Mg4CdSSe4 (Imm2)
functional: DD-RSH-CAM
theoretical bandgap energy: 3.96 eV